Computed values

Crystal & Space group & System & Functional & Remark & Result \\
\hline
wurtzite GaN & P6$_{3}$mc, #186 & interstitial N neighboring substitutional Sc on the Ga site, net magnetization 1 μB (q = 0), 0 μB (q = -1) & DFT-r2SCAN & - & total mass-weighted distortion ΔQ (0/-1) 3.52 amu^½ Å; maximum ionic displacement between the 0 and -1 charge states 0.57 angstrom \\
alpha-CaF$_{2}$ & - & substitutional Na on the Ca site, net magnetization 1 μB (q = 0), 0 μB (q = -1) & DD-r²SCAN & - & total mass-weighted distortion ΔQ (0/-1) 4.33 amu^½ Å; maximum ionic displacement between the 0 and -1 charge states 0.49 angstrom \\
cubic AsGa & - & Ga vacancy defect neighboring substitutional Zn on the Ga site, net magnetization 1 μB (q = -1), 0 μB (q = -2) & HISS & the same atoms are lower as another defect; the spin is unsure; the pair isn't bound at some charges & total mass-weighted distortion ΔQ (-1/-2) 3.80 amu^½ Å; maximum ionic displacement between the -1 and -2 charge states 0.29 angstrom \\
monoclinic HfO$_{2}$ & - & interstitial Cu atom neighboring substitutional La on the Hf site, net magnetization 1 μB (q = -1), 0 μB (q = -2) & HISS & one charge is never the lowest (negative U) & total mass-weighted distortion ΔQ (-1/-2) 2.62 amu^½ Å; maximum ionic displacement between the -1 and -2 charge states 0.16 angstrom \\
zinc-blende InP & - & substitutional Rh on the In site, net magnetization 1 μB (q = +1), 2 μB (q = 0) & DFT-r2SCAN & the spin is unsure & total mass-weighted distortion ΔQ (+1/0) 2.33 amu^½ Å; maximum ionic displacement between the +1 and 0 charge states 0.11 angstrom \\
tetragonal O$_{3}$SrTi & - & Ti vacancy defect, total magnetic moment 1 μB for q = -1 and 0 μB for q = -2, metastable configuration at q = -2 & HISS & one charge is never the lowest (negative U); depends on the cell's size; may include a distortion of the host itself & total mass-weighted distortion ΔQ (-1/-2) 2.90 amu^½ Å; maximum ionic displacement between the -1 and -2 charge states 0.24 angstrom \\
rutile GeO$_{2}$ & - & substitutional Fe on the Ge site, total magnetic moment 4 μB for q = 0 and 5 μB for q = -1, metastable configuration at q = 0 & DFT-r2SCAN & a lower electronic state was found & total mass-weighted distortion ΔQ (0/-1) 1.18 amu^½ Å; maximum ionic displacement between the 0 and -1 charge states 0.10 angstrom \\
β-Si3N4 & P63/m & P on Si's site next to P on Si's site, net spin 1 μB at charge -1 and 0 μB at charge -2 & DD-r²SCAN & it has rearranged away from the named sites; one charge is never the lowest (negative U) & total mass-weighted distortion ΔQ (-1/-2) 2.13 amu^½ Å; maximum ionic displacement between the -1 and -2 charge states 0.26 angstrom \\
O interstitial near the interface of SiO$_{2}$ on Si(001) at +1.5% biaxial strain & - & 5.1 Å inward from interface 2 in amorphous SiO$_{2}$, bonded to 1 O + 1 Si at q = 0 and to 2 Si at q = -2 & DFT-HSE06 & one site in one model; the defect moves or rebonds away from this site; its depth differs with its charge; this method missed its lab check; includes rebonding & mass-weighted distortion ΔQ (0/-1) 15.2 amu^½ Å \\
cubic In$_{2}$O$_{3}$ & - & In vacancy defect neighboring substitutional F on the O site, In site surrounded by 6 O atoms averaging 2.19 Å away, m$_{tot}$(q = -1) = 1 μB, m$_{tot}$(q = -2) = 0 μB & DFT-HSE06 & one charge is never the lowest (negative U) & total mass-weighted distortion ΔQ (-1/-2) 3.20 amu^½ Å; maximum ionic displacement between the -1 and -2 charge states 0.17 angstrom \\
oxygen vacancy near the interface between HfO$_{2}$ and In-terminated InP(001) & - & 2.1 Å into the amorphous HfO2 from interface 1, the upper cation-terminated (001) face of InP against HfO2, at a site bonded to 3 Hf & DFT-HSE06 & one site in one model; one charge is only metastable; includes a wider rearrangement of the stack; the carrier is trapped on other atoms nearby; not converged with the cell's size; a lower structure may be missing; this method missed its lab check; includes rebonding & mass-weighted distortion ΔQ (+2/0) 32.6 amu^½ Å \\
wurtzite OZn & - & substitutional Ir on the Zn site, net magnetization 1 μB (q = +2), 2 μB (q = +1) & DFT-HSE06 & - & total mass-weighted distortion ΔQ (+2/+1) 3.03 amu^½ Å; maximum ionic displacement between the +2 and +1 charge states 0.21 angstrom \\
interstitial oxygen near the interface between amorphous Al$_{2}$O$_{3}$ and bixbyite In$_{2}$O$_{3}$(001) & - & depth 2.7 Å in a-Al$_{2}$O$_{3}$ from interface 2, q = +2: 1 Al, 1 In and 1 O neighbours, q = -2: 2 Al and 2 In neighbours & DFT-HSE06 & one site in one model; a metastable level; not converged with the cell's size; its depth differs with its charge; this method missed its lab check; includes rebonding & mass-weighted distortion ΔQ (+2/+1) 5.5 amu^½ Å \\
ordered Hf$_{0.5}$Zr$_{0.5}$O$_{2}$ & Pc, #7 & interstitial O, net magnetization 1 μB (q = +1), 0 μB (q = 0) & HISS & one charge is never the lowest (negative U) & total mass-weighted distortion ΔQ (+1/0) 2.74 amu^½ Å; maximum ionic displacement between the +1 and 0 charge states 0.20 angstrom \\
anatase O$_{2}$Ti & - & Ti vacancy defect, total magnetic moment 2 μB for q = 0 and 1 μB for q = -1, metastable configuration at q = -1 & DFT-HSE06 & one charge is never the lowest (negative U) & total mass-weighted distortion ΔQ (0/-1) 3.58 amu^½ Å; maximum ionic displacement between the 0 and -1 charge states 0.55 angstrom \\
zinc-blende TeZn & - & substitutional Ni on the Zn site, net magnetization 2 μB (q = 0), 1 μB (q = -1) & DD-r²SCAN & - & total mass-weighted distortion ΔQ (0/-1) 2.83 amu^½ Å; maximum ionic displacement between the 0 and -1 charge states 0.12 angstrom \\
beta-Ga$_{2}$O$_{3}$ & - & interstitial H atom neighboring substitutional C on the O site, O site with Ga coordination number 3 and average bond distance 1.91 Å, supercell moment 0 μB for charge +3, 1 μB for charge +2, metastable atomic arrangement for charge +3 & DFT-HSE06 & it has rearranged away from the named sites; one charge is never the lowest (negative U) & total mass-weighted distortion ΔQ (+3/+2) 3.53 amu^½ Å; maximum ionic displacement between the +3 and +2 charge states 0.25 angstrom \\
In on Hf's site near the interface of amorphous HfO2 on amorphous In2O3 & - & 5.4 Å into the amorphous HfO2 from interface 1, at a site bonded to 7 O & DFT-HSE06 & one site in one model; includes a wider rearrangement of the stack; involves a charge at which the stack's own anions bond to each other; this method missed its lab check; includes rebonding & mass-weighted distortion ΔQ (+1/-1) 21.4 amu^½ Å \\
monoclinic O$_{2}$Zr & P2$_{1}$/c, #14 & substitutional Pd on the Zr site, net magnetization 0 μB (q = 0), 1 μB (q = -1) & DFT-r2SCAN & - & total mass-weighted distortion ΔQ (0/-1) 1.81 amu^½ Å; maximum ionic displacement between the 0 and -1 charge states 0.22 angstrom \\
zinc-blende CSi & - & substitutional Zn on the Si site, net magnetization 2 μB (q = 0), 1 μB (q = -1) & DD-r²SCAN & - & total mass-weighted distortion ΔQ (0/-1) 1.73 amu^½ Å; maximum ionic displacement between the 0 and -1 charge states 0.17 angstrom \\
low quartz (O$_{2}$Si) & - & O vacancy defect neighboring substitutional C on the Si site, total magnetic moment 0 μB for q = 0 and 1 μB for q = -1, metastable configuration at q = -1 & DD-r²SCAN & - & total mass-weighted distortion ΔQ (0/-1) 5.49 amu^½ Å; maximum ionic displacement between the 0 and -1 charge states 0.58 angstrom \\
zinc-blende GaP & - & interstitial H atom, total magnetic moment 1 μB for q = 0 and 0 μB for q = -1, metastable configuration at q = -1 & DFT-HSE06 & one charge is never the lowest (negative U) & total mass-weighted distortion ΔQ (0/-1) 2.54 amu^½ Å; maximum ionic displacement between the 0 and -1 charge states 0.24 angstrom \\
diamond cubic Si & Fd-3m, #227 & substitutional C neighboring substitutional C, net magnetization 0 μB (q = 0), 1 μB (q = -1) & DFT-r2SCAN & the spin is unsure; may be a broken-symmetry spin state; the pair isn't bound at some charges & total mass-weighted distortion ΔQ (0/-1) 0.66 amu^½ Å; maximum ionic displacement between the 0 and -1 charge states 0.07 angstrom \\
corundum (Al$_{2}$O$_{3}$) & - & substitutional Pt on the Al site, net magnetization 1 μB (q = 0), 2 μB (q = -1) & DFT-r2SCAN & - & total mass-weighted distortion ΔQ (0/-1) 2.25 amu^½ Å; maximum ionic displacement between the 0 and -1 charge states 0.14 angstrom \\